{"formula": "AlGa3N2Sb2", "sg": "P3m1", "xc": "DFT-PBEsol", "enthalpy of formation [eV per atom]": -0.1}